Computed values

crystal  system  theory  remark  quadrupole coupling C_Q of ¹¹⁵In [MHz]
amorphous InGaZnO4 of low density (5.53 g/cm³)  In atom (bonded to 5 O; 3.77 Å from the defect) at an O vacancy (charge +2; the missing O was bonded to 2 In, 1 Ga and 1 Zn; nearest metals Zn at 2.2 Å, In at 2.5 Å, In at 2.6 Å, Ga at 3.0 Å and Ga at 3.3 Å)  LAK on r2SCAN geometries  such values missed their lab check, which had only other elements; a learned potential made the glass; includes a lasting rearrangement of the glass  314